First-principles data

With r²SCAN-D4/SMD//B3LYP-D4, we obtain for Si–N bond cleavage in SiF3-N(SiH3)2 (a silicon nitride cluster model) by HF2⁻ with NH4⁺ in aqueous solution (explicit solvation by 3 extra waters, 1 molar etchant in preassociated form, associative channel) (remark: this method missed its lab check) a Gibbs free energy of the reactant complex relative to the separated reactants at 25 °C of 27.6 kJ/mol, a ΔG for forming the first intermediate, an adduct, from the separate reactants at 25 °C of -22.8 kJ/mol, a ΔG_TS2 (Si-F bond forming + H transfer, T = 25 °C, relative to the free reactants) of 3.4 kJ/mol, a ΔG of the second intermediate vs. separated reactants (adduct, 25 °C) of -13.2 kJ/mol, a ΔG(TS3, 2 H transfers) vs. separated reactants at 25 °C of -13.6 kJ/mol and a ΔG(INT3, adduct) vs. separated reactants at 25 °C of -58.2 kJ/mol. Calculations on the aqueous cleavage of the Si-N bond of Si(NH2)2F-NH2 (a cluster model of silicon nitride) by HF with H3O⁺ (3 further explicit waters, etchant at 1 mol/L, its parts already together, associative path) with DLPNO-CCSD(T)/CBS//B3LYP-D4 plus ωB97M-V/SMD solvation (remark: this method missed its lab check) yield a Gibbs free energy of the reactant complex relative to the separated reactants at 25 °C of -19.9 kJ/mol, a free energy of TS1 with respect to the isolated reactants at 25 °C (Si–F formation with 3 H transfers) of -9.1 kJ/mol, a ΔG for forming the first intermediate, an adduct, from the separate reactants at 25 °C of -121.5 kJ/mol, a ΔG of the second intermediate vs. separated reactants (adduct, 25 °C) of -120.5 kJ/mol, a relative free energy of TS2 at 25 °C (Si-O bond formation, separated reactants taken as zero) of -90.0 kJ/mol and a ΔG(INT3, adduct) vs. separated reactants at 25 °C of -118.0 kJ/mol. Calculations on the Zr–N bond-breaking reaction of ZrF3-NHZr(OH)3 (a cluster representing an oxidized zirconium nitride surface) with F⁻ in water (1 M etchant, 3 more waters treated explicitly, bond from the metal to the incoming group forms first) with LC-ωPBE-D3(BJ)/SMD//B3LYP-D4 (remark: this method missed its lab check; includes the metal's uptake of water; the metal may hold too few waters; forms with a further bridge, which can be much lower, were left out) yield a Gibbs free energy of the reactant complex relative to the separated reactants at 25 °C of -139.8 kJ/mol, a first transition-state free energy referenced to the reactants at infinite separation (zirconium–fluorine bond formation, 25 °C) of -124.7 kJ/mol, a ΔG of the intermediate vs. separated reactants (bond intact, new ligand other than H2O on the metal, 25 °C) of -202.7 kJ/mol, a ΔG of TS2 vs. separated reactants (Zr–N cleavage, 25 °C) of -114.4 kJ/mol and a relative Gibbs energy of the post-reaction complex (25 °C, separated reactants as zero) of -219.5 kJ/mol. With DLPNO-CCSD(T)/CBS//B3LYP-D4 plus ωB97M-V/SMD solvation, we obtain for the aqueous cleavage of the In-P bond of In(OH)2(H2O)-PH2 (a cluster model of InP) by water (1 further explicit water, in pure water, hydrolysis) (remark: this method missed its lab check; includes the metal's uptake of water; the metal may hold too few waters) a Gibbs free energy of the reactant complex relative to the separated reactants at 25 °C of 10.4 kJ/mol, a Gibbs energy of the first transition state relative to the separated reactants (3 H transfers, 25 °C) of 103.9 kJ/mol, a ΔG(separated reactants → intermediate) at 25 °C (bond intact, no new groups on the metal other than aqua ligands) of 41.3 kJ/mol and a relative Gibbs energy of the post-reaction complex (25 °C, separated reactants as zero) of 48.8 kJ/mol. Calculations on the aqueous cleavage of the Ge-H bond of GeH(GeH3)(OH)-H (a cluster model of germanium) by HF (3 further explicit waters, etchant at 1 mol/L, direct path with no adduct) with ωB97M-V/C-PCM//B3LYP-D4 (remark: this method missed its lab check) yield a Gibbs free energy of the reactant complex relative to the separated reactants at 25 °C of 22.7 kJ/mol, a Gibbs energy of activation Δ‡G from separated reactants (germanium–fluorine bond formation, germanium–hydrogen bond cleavage and 4 hydrogen transfers, T = 25 °C) of 126.0 kJ/mol and a relative Gibbs energy of the post-reaction complex (25 °C, separated reactants as zero) of -11.3 kJ/mol. With ωB97M-V/SMD//B3LYP-D4, we obtain for the NH3-facilitated reaction of water with Si(OH)3-SiH3 (a silicon cluster model) that breaks the Si–Si bond in aqueous solution (microsolvated by 3 extra waters, 1 mol/L etchant, associative route) (remark: this method missed its lab check) a Gibbs free energy of the reactant complex relative to the separated reactants at 25 °C of 16.2 kJ/mol, a first transition-state free energy referenced to the reactants at infinite separation (silicon–oxygen bond formation, 25 °C) of 63.0 kJ/mol, a ΔG for forming the first intermediate, an adduct, from the separate reactants at 25 °C of 47.5 kJ/mol, a relative Gibbs energy of TS2 (Si-Si cleavage, 25 °C, separated reactants = 0) of 52.3 kJ/mol, a Gibbs free energy of the second intermediate (bond cleaved, new group on the central atom) relative to the separated reactants at 25 °C of 18.2 kJ/mol and a TS3 free energy referenced to the free reactants (H transfer, 25 °C) of 24.1 kJ/mol. Calculations on the aqueous cleavage of the In-O bond of [In(OH)3-OSi(OH)3]⁻ (a cluster model of a silicate of In) by HF2⁻ (3 further explicit waters, etchant at 1 mol/L, a path on which the metal first binds the new group) with r²SCAN-D4/SMD//B3LYP-D4 (remark: this method missed its lab check; continuum solvation is poor at so high a charge; includes the metal's uptake of water; the metal may hold too few waters; forms with a further bridge, which can be much lower, were left out) yield a Gibbs free energy of the reactant complex relative to the separated reactants at 25 °C of -13.5 kJ/mol, a first transition-state free energy referenced to the reactants at infinite separation (indium–fluorine bond formation, 25 °C) of -3.8 kJ/mol, a free energy of intermediate 1 (bond not yet cleaved, new ligand other than water bound to the metal) at 25 °C with respect to the separated reactants of -27.8 kJ/mol, a relative free energy of TS2 at 25 °C (In-F bond formation, separated reactants taken as zero) of -26.2 kJ/mol, a Gibbs free energy of the second intermediate (bond intact, new non-water ligand on the metal) relative to the separated reactants at 25 °C of -41.0 kJ/mol and a ΔG(TS3, 2 H transfers) vs. separated reactants at 25 °C of -27.3 kJ/mol. With r²SCAN-D4/SMD//B3LYP-D4, we obtain for the aqueous reaction of water with the SiO2 model cluster Si(OSiH3)2(OH)-OSiH3 that breaks the Si–O bond (neat H₂O, associative path, 3 added explicit H₂O) (remark: this method missed its lab check) a Gibbs free energy of the reactant complex relative to the separated reactants at 25 °C of 12.9 kJ/mol, a first transition-state free energy referenced to the reactants at infinite separation (silicon–oxygen bond formation, 25 °C) of 53.3 kJ/mol, a ΔG for forming the first intermediate, an adduct, from the separate reactants at 25 °C of 48.7 kJ/mol, a ΔG of the second intermediate vs. separated reactants (adduct, 25 °C) of 69.9 kJ/mol, a ΔG(INT3, adduct) vs. separated reactants at 25 °C of 65.1 kJ/mol and a ΔG(TS4) vs. separated reactants (Si–O cleavage, 25 °C) of 72.4 kJ/mol. With LC-ωPBE-D3(BJ)/SMD//B3LYP-D4, we obtain for the aqueous cleavage of the Si-O bond of Si(CH3)3-OSi(OH)3 (a cluster model of a silylated oxide or low-k film) by HF2⁻ with NH4⁺ (direct reaction with 1 M pre-associated etchant without forming an adduct, 3 extra explicit solvent waters) (remark: this method missed its lab check) a Gibbs free energy of the reactant complex relative to the separated reactants at 25 °C of 16.6 kJ/mol, a G(TS) − G(separated reactants) at 25 °C for forming Si-F, breaking Si-O and transferring H of 81.5 kJ/mol and a relative Gibbs energy of the post-reaction complex (25 °C, separated reactants as zero) of 23.7 kJ/mol. With PBE0-D3(BJ)/SMD//B3LYP-D4, we obtain for aqueous-phase scission by H3PO4 of the phosphorus–oxygen bond in PO(OH)2-OSi(OH)3 (a cluster representing phosphorus-doped silica glass) (microsolvated by 3 additional H2O, c(etchant) = 1 mol/L, direct path without an adduct) (remark: this method missed its lab check) a Gibbs free energy of the reactant complex relative to the separated reactants at 25 °C of -23.7 kJ/mol, a Gibbs energy of the transition state relative to the separated reactants (P-O forms, P-O breaks and H transfer, 25 °C) of 130.7 kJ/mol and a relative Gibbs energy of the post-reaction complex (25 °C, separated reactants as zero) of -2.8 kJ/mol. With PBE0-D3(BJ)/SMD//B3LYP-D4, we obtain for aqueous Si–O cleavage of Si(OH)3-OH by the HF/H3O⁺ pair (explicit solvation by 3 extra waters, 1 molar etchant in preassociated form, associative channel) (remark: this method missed its lab check) a Gibbs free energy of the reactant complex relative to the separated reactants at 25 °C of 19.4 kJ/mol, a free energy of TS1 with respect to the isolated reactants at 25 °C (Si–F formation with 3 H transfers) of 61.9 kJ/mol, a ΔG(INT) vs. separated reactants (adduct, 25 °C) of 20.0 kJ/mol, a ΔG of TS2 vs. separated reactants (Si–O cleavage, 25 °C) of 29.1 kJ/mol and a relative Gibbs energy of the post-reaction complex (25 °C, separated reactants as zero) of -5.3 kJ/mol. With r²SCAN-D4/SMD//B3LYP-D4, we obtain for NH3-induced splitting of Si(OSiH3)F2-OSiH3 (SiO2 model cluster) at its Si–O bond under aqueous conditions (microsolvated by 3 extra waters, 1 mol/L etchant, associative route) (remark: this method missed its lab check) a Gibbs free energy of the reactant complex relative to the separated reactants at 25 °C of 31.0 kJ/mol, a first transition-state free energy referenced to the reactants at infinite separation (silicon–nitrogen bond formation, 25 °C) of 48.8 kJ/mol, a ΔG for forming the first intermediate, an adduct, from the separate reactants at 25 °C of 13.3 kJ/mol, a relative free energy of TS2 at 25 °C (Si-O bond formation, separated reactants taken as zero) of 37.3 kJ/mol, a ΔG of the second intermediate vs. separated reactants (adduct, 25 °C) of 16.6 kJ/mol and a ΔG(TS3, 3 H transfers) vs. separated reactants at 25 °C of 35.1 kJ/mol.